Computed values

* CoRhTe2Br2 in Pm: HSE06 (remark: doubtful: it includes the strain energy of another functional's geometry) energy of mixing from CoTeBr and RhTeBr in the R3m structure 4.185 meV/atom